Computed values

LuHf3Pd4 (Cm) / DFT (r2SCAN) / E_form -0.74 eV/atom
NbTiFe (Imma) / DFT (r2SCAN) (remark: doubtful) / magnetic moment per atom 0.37 μB per atom
O (P4_2/mnm) / HSE06+D3 / max. atomic spin moment ms 0.830 μ_B
MnLi5 (Cmmm) / MS-B86bl (remark: not the ground state) / near-Fermi-level density of states (DOS, window half-width ≈ 0.2 eV) 0.555 states/eV per atom / spin polarization near the Fermi level -23.28 % / max. atomic spin moment ms 4.347 μ_B
CdHgZn2S4 (Cm), +0.75% uniaxial strain along [010] / revTPSS / calculated smallest direct gap 1.103 eV
ScNb2Si2 (P4/mbm) / DFT-PBEsol / electron-phonon resistivity at 300 K 16.7 micro-ohm cm
Sr4N2HI (R-3m), cell parameters taken from Ba4N2HI / hybrid DFT (HSE06) / lowest zone-centre optic mode frequency (negative when imaginary) 21.95 cm-1
SrCuP (P6_3/mmc) / AM05 / near-Fermi-level density of states (DOS, window half-width ≈ 0.2 eV) 0.110 states/eV per atom